## Pt (space group Fm-3m), {100}-microfaceted close-packed step (A step) on the (111) surface, no reconstruction, monolayer-high
RPBE on rescaled PBEsol geometries results
remark: the same calculation in r2SCAN+rVV10 missed its lab check
step line energy normalized to that of the B step (close-packed, triangular microfacet): 1.63
step formation energy β per unit length extrapolated to infinite terrace width from 6.4–13.6 Å wide terraces: 86.5 meV/Å